Computed values

| Compound | Symmetry | Method | E_form [eV atom⁻¹] |
|---|---|---|---|
| Fe6GaSn | P-6m2, #187 | GGA-PBE | -0.02 |